Task: estimate the detailed balance with unit sticking on rev-vdW-DF2 result for SiH2F2 adsorbed on Si-terminated ZrSi2(021) (axes c < a < b) (remark: this method missed its lab check on binding energies).
Answer: log10 of the rate constant for desorption in s⁻¹ at 200 °C 12.8, log10 of the rate constant for desorption in s⁻¹ at 300 °C 13.2 and log10 of the rate constant for desorption in s⁻¹ at 400 °C 13.5

Q: What does GGA-PBEsol give for the band of the symmetric Ge-H stretch of GeH2 bonded to Ge (one mode per cell) at the reacting site after the step Ge2H6(g) → Ge2H5* + H* (at neighbouring atoms of two dimers in one row (bare Si and bare Si)) on adsorbate-free Si(001)-(2x1) (supercell cross-section 2.4 nm²) (remark: not checked against measurements; the product may have lower forms)?
A: The per-cell infrared absorption intensity for light polarized normal to the surface is 17 km/mol.

Task: estimate the HISS result for Os incorporated on the Ga sublattice in wurtzite GaN (spin magnetic moments of 1 and 0 μB in charge states +2 and +1, respectively).
Answer: generalised configuration coordinate offset ΔQ between the +2 and +1 charge states 1.40 amu^½ Å and maximum atomic displacement between charge states +2 and +1 0.07 Å

Q: What does rev-vdW-DF2 give for the decomposition of surface-bound C2H5 to surface-bound C2H4 and hydrogen adatom on Mo(321) (remark: this method missed its lab check)?
A: The activation energy (E_a) relative to the adsorbed reactant state is 0.19 eV.

Q: What does scalar-relativistic r²SCAN give for the Ne + Co system (two neutral atoms in free space) (lowest-energy spin-unrestricted solution found) (remark: spin-contaminated, so the true ground state's may differ)?
A: The difference between the numbers of majority- and minority-spin electrons at 1.4 Å is 1.

Q: What does r²SCAN give for the O–vacancy complex in Al [#225] (oxygen with 3 Al in its first coordination shell) (remark: not checked against measurements)?
A: The ZPE-uncorrected E_bind(O_i–vacancy) with attraction taken as positive is 0.13 eV and the ZPE-corrected binding energy of interstitial oxygen to the vacancy (positive for attraction) is 0.13 eV.

Task: estimate the r²SCAN+rVV10 result for a free-standing (111) film of 8 cation layers cut from monoclinic (P21/c) Hf0.5Zr0.5O2 (Hf and Zr in alternate planes, with 4 × (O replaced by 2 F) on each face per 49 Å² cell) (remark: not checked against measurements).
Answer: mean bond length of F bound to 1 cation (at the face with the higher vacuum level) 1.89 Å, mean Bader charge of F bound to 1 cation (at the face with the higher vacuum level) -0.65 e, average bond length d_avg of F coordinated to 2 metal atoms at the surface with higher E_vac 2.15 Å, average Bader charge of 2-fold cation-coordinated fluorine at the higher-vacuum-level surface -0.75 e, average bond length d_avg of F coordinated to 3 metal atoms at the surface with higher E_vac 2.24 Å and average Bader charge of 3-fold cation-coordinated fluorine at the higher-vacuum-level surface -0.77 e

Q: What does ωB97M-V//ωB97X-D3(BJ) give for the splitting of a free SnFCl2 molecule into neutral SnFCl and Cl fragments (remark: not checked against measurements)?
A: The bond dissociation energy D_0 is 1.72 eV.

Task: estimate the transition-state theory on optB88-vdW//r²SCAN+rVV10 result for MoCl5 adsorbed on a full inhibitor layer of 1,2,4-triazole (bound by triazole → C2H2N3* + ½ H2; 5.6 per nm²), less one molecule per cell, on bare TiN(100) (1.78 nm² cell) (remark: not checked against measurements; with estimated vibrations).
Answer: activation energy of non-dissociative desorption at 400 °C (Arrhenius) 1.47 eV, log10 of the rate coefficient for molecular desorption in s⁻¹ at 250 °C 5.1, log10 of the rate coefficient for molecular desorption in s⁻¹ at 400 °C 8.3 and log10 of the rate coefficient for molecular desorption in s⁻¹ at 550 °C 10.3

Task: estimate the r²SCAN+rVV10 result for a free-standing (-101) film of 8 cation layers cut from monoclinic (P21/c) ZrO2 (with 3 HF taken up on each face per 35 Å² cell) (remark: not checked against measurements).
Answer: cation sublattice layer spacing L1–L2 (L1 at the surface, both faces averaged) 2.029 Å, cation sublattice layer spacing L2–L3 (L1 at the surface, both faces averaged) 2.011 Å, cation sublattice layer spacing L3–L4 (L1 at the surface, both faces averaged) 1.993 Å and cation sublattice layer spacing L4–L5 (L1 at the surface, both faces averaged) 2.002 Å

Q: What does transition-state theory on HSE06-D3(BJ)//r²SCAN+rVV10 give for the reaction Ru(tmm)(CO)3 → Ru(tmm)(CO)2* + CO (Ru(tmm)(CO)3 = tricarbonyl(trimethylenemethane)ruthenium) at a full inhibitor layer of trimethoxy(propyl)silane (bound by Si(nPr)(OMe)3 + H* → SiC5H13O2* + CH4O; 2.5 per nm²), less one molecule per cell, on amorphous HfO2 with 6.7 OH per 100 Å² of surface (1.19 nm² periodic slab, gas held at 10 Pa) (remark: not checked against measurements; one patch of a glass that a learned potential made; with estimated vibrations)?
A: The log10 of the net rate per site in s⁻¹ at 150 °C, ignoring competing reactions is -16.5, the log10 of the net rate per site in s⁻¹ at 250 °C, ignoring competing reactions is -13.4 and the log10 of the net rate per site in s⁻¹ at 350 °C, ignoring competing reactions is -11.3.

Q: What does PBEsol on r²SCAN geometries give for Ge substituting for Cu at an extrinsic stacking fault (ESF) on (111) in Cu [#225] (remark: not checked against measurements)?
A: The segregation energy at the site closest to the fault plane (negative = bound) is -0.100 eV.

Q: What does PBEsol (partly with r²SCAN force constants) + T-matrix and Boltzmann transport give for Zr incorporated on the Si sublattice in 3C-SiC (charge-neutral) (remark: the same calculation in r2SCAN missed its lab check; may not be converged in the phonon mesh; from a small supercell, whose images affect the defect strongly)?
A: The phononic thermal conductivity at 300 K with 1 × 10¹⁷ defects per cubic centimeter is 478 W/m·K, the lattice thermal conductivity κ_L (300 K, 1e18 defects/cm³) is 448 W/m·K, the κ_lat(300 K) at a defect concentration of 1×10¹⁹ cm⁻³ is 351 W/m·K and the lattice heat conductivity for 1 × 10²⁰ defects per cubic centimetre at 300 K is 192 W/m·K.

Task: estimate the HSE06 on r²SCAN geometries result for an O atom (bonded to 2 Ga and 1 Zn; 2.99 Å from the defect) at an O vacancy (charge 0; the missing O was bonded to 1 Ga and 2 Zn; nearest metals Zn at 1.5 Å, Ga at 1.7 Å, Zn at 1.9 Å, Zn at 3.2 Å and Zn at 3.5 Å) in amorphous InGaZnO4 generated with a cooling rate of 3 K/ps (remark: such values missed their lab check; a learned potential made the glass).
Answer: ¹⁷O NMR quadrupolar coupling parameter C_Q 4.88 MHz

Q: What does r²SCAN give for rock-salt Al0.75Sc0.25N with 12.5% Hf substitution and 4.17% compensating cation vacancies (both per cation site) (σ = 0, single SQS configuration, Al28Sc12Hf6N48) (remark: not checked against measurements)?
A: The a is 4.261 Å.

Task: estimate the r²SCAN on r²SCAN+rVV10 geometries result for one Ar atom in amorphous Si2N2O (at one cell's bottleneck, in a ring of 6 Si, 5 N and 1 O atoms, centred 1.56 Å from the nearest atom of the undisturbed glass, closest contact Ar to O 2.23 Å) (remark: not checked against measurements; a learned potential made the glass).
Answer: E_a for permeation (highest transition state on the easiest route through the glass vs. the free gas) 6.45 eV

Task: estimate the r²SCAN+rVV10 result for the reaction Si-N + H2 → Si-H + H-N of one molecule with one Si-N bond in H-containing amorphous SiOCN (11 at.% H, simulated as Si40O40N18C10H14) (at one 1.77 Å bond picked as typical, with the attacked Si bonded to 1 O, 2 N and 1 C, and the leaving N to 3 Si at angles of 107° and 122° to the bond, with the molecule beside it, before it reacts) (remark: the glass is a bond-switching model).
Answer: Si(attacked)–N(leaving) distance 1.78 Å, d(Si–H) between the attacked atom and the attacking atom from the molecule 2.40 Å, interatomic distance between the reacting molecule's attacking H and the migrating H 0.73 Å and distance between the leaving-group nitrogen and the transferring hydrogen 2.28 Å

Task: estimate the ωB97M-V/SMD//B3LYP-D4 result for aqueous Si-N scission with HF2⁻ as the etching species (Si(NH2)3-N(CH3)SiH3 cluster for SiCN) (associative pathway, 3 additional explicit waters, etchant concentration 1 mol/L) (remark: this method missed its lab check; the change with temperature is unreliable; probably overstates the barrier, as another protonated group would leave first; ωB97M-V's Si-N barriers are far below those from measured etch rates).
Answer: free energy of activation ΔG_act (80 °C, max. rise from reactants or any prior minimum) 63.0 kJ/mol and lg(k/s⁻¹) per bond from Eyring theory at 80 °C and c(etchant) = 1 mol/L 3.6

Task: estimate the harmonic transition-state theory on rev-vdW-DF2 result for bond scission in SiH3I* yielding SiH2I* + H* on Si-terminated TiSi(210) (axes chosen so that b < c < a) (remark: this method missed its lab check on barriers; it probably has a faster way to split).
Answer: log10 k_f(200 °C) in s⁻¹ 11.8, log10 k_f(300 °C) in s⁻¹ 12.1, log10 k_f(400 °C) in s⁻¹ 12.3, common logarithm of the rate constant of the back reaction in s⁻¹ per site, at 300 °C and unit coverages 11.9 and log₁₀ of the surface reaction probability per collision from the gas phase at 300 °C 0.0

Task: estimate the transition-state theory with Eckart tunneling on PW6B95-D3(BJ)//ωB97X-D3(BJ) result for the gas-phase abstraction Ru(C2H5)Cp(CO)2 + H → Ru(C2H4)Cp(CO)2 + H2 (remark: not checked against measurements).
Answer: log10 k_HPL at 100 °C (k in cm³/molecule/s) -12.4, log10 k_HPL at 200 °C (k in cm³/molecule/s) -12.1, log10 k_HPL at 300 °C (k in cm³/molecule/s) -11.8 and log10 k_HPL at 400 °C (k in cm³/molecule/s) -11.6

Task: estimate the ωB97M-V//ωB97X-D3(BJ) result for the gas-phase dissociation AlCl(NH3) → AlCl + NH3 (remark: not checked against measurements).
Answer: bond dissociation energy D_0 0.42 eV

Q: What does TASK on r²SCAN geometries give for SiGe:Al (F-43m, [Al] = 1.5×10²¹ cm⁻³, 6.25% of the Si sublattice) (ordered alloy supercell, periodic charge-neutral doping, pristine r2SCAN lattice constants, SOC not included) (remark: the same calculation in HSE06 missed its lab check)?
A: The calculated E_g(doped) − E_g(undoped), taken between host-like band edges is -0.071 eV.

Q: What does B2GP-PLYP-D3(BJ)//ωB97X-D3(BJ) give for gaseous LuI3 (name: lutetium triiodide) (remark: not checked against measurements)?
A: The ionisation energy (vertical) is 9.40 eV, the adiabatic ionization energy is 9.09 eV and the adiabatic electron affinity (EA_a) is 1.70 eV.

Q: What does HSE06-D3(BJ)//r²SCAN+rVV10 give for the reaction [C11H19O2]* + Ru(EtCp)2 → EtCp* + [C11H19O2]Ru(EtCp) (Ru(EtCp)2 = bis(ethylcyclopentadienyl)ruthenium) at a full inhibitor layer of 2,2,6,6-tetramethyl-3,5-heptanedione (enol) (bound by Hthd + NH2* → C11H19O2* + NH3; 1.7 per nm²), less one molecule per cell, on amorphous Si3N4 surface with 4.3 NH2 nm⁻² and 4.3 NH nm⁻² (simulation cell cross-section 1.16 nm²) (remark: not checked against measurements; crowded by its periodic images; from a constrained structure, not a true saddle; its edge-sharing tetrahedra may be unusually reactive; one patch of a glass that a learned potential made; the reference layer relaxed to a lower form; the slab has a lower form)?
A: The E_TS − E_IS, with the adsorbed state as initial state (IS) is 7.76 eV.